Computed values

interstitial H at the NiAl(110)/Ta-terminated WC-type TaN(0001) interface, areal solute density 1/1.51 nm⁻², commensurate 13:20 surface cells, θ = 16.1°, ε(TaN) = 1.5%, -0.6% | DFT (r2SCAN) (remark: this method missed its lab check; an idealized interface, with no sites tried inside the TaN; the host has moments that may be an artifact; the conductor would break within itself first) | Rice-Wang embrittlement energy per solute atom, signed negative for embrittlers and positive for cohesion enhancers, solute ending up on the NiAl fracture surface: -0.31 eV | change in Griffith work of interfacial separation due to the solute, per unit area, solute on the NiAl free surface after cleavage: -0.03 J m⁻²
fluorine impurity at the (10-12)[1-210] symmetric tilt boundary in hexagonal close-packed ruthenium, A = 0.69 nm² per solute | DFT-PBEsol (remark: only its sign in r2SCAN was checked against measurements) | Rice-Wang ΔW_sep per solute, most favorable free-surface site on either side of the fracture (< 0 embrittling): -4.59 eV
B substituting for Si at the coincidence interface of tetragonal WSi2(110) with Si-terminated 3C-SiC(111), areal solute density 1/0.71 nm⁻², commensurate 4:9 surface cells, θ = 0.2°, ε(SiC) = -1.7%, -2.5% | DFT (r2SCAN) (remark: this method missed its lab check; an idealized interface, with no sites tried inside the SiC; includes a transfer of charge that parted faces wouldn't have) | Rice-Wang embrittlement energy per solute atom, signed negative for embrittlers and positive for cohesion enhancers, solute ending up on the SiC fracture surface: 0.57 eV | change in Griffith work of interfacial separation due to the solute, per unit area, solute on the SiC free surface after cleavage: 0.13 J m⁻²
N at the coincidence interface of Ir(111) with two sheets of graphene, solute density one per 0.83 nm², 13:16 coincidence cell, 13.9° rotation, graphene strained by -0.5% and -0.5% | RPBE+D4 (remark: the same calculation in r2SCAN missed its lab check; an idealized interface, with no sites tried inside the graphene) | segregation-induced change in the ideal work of separation per solute atom left on the graphene side (Rice-Wang, negative = embrittling): 4.57 eV